Simulation summary

Calculations on Ag2Se5Te2 [No. 46] with r²SCAN+rVV10 yield a mean atoms-in-molecules (AIM) basin volume for Ag of 23.2 Å³, a mean atoms-in-molecules (AIM) basin volume for Te of 26.7 Å³ and a mean atoms-in-molecules (AIM) basin volume for Se of 29.9 Å³.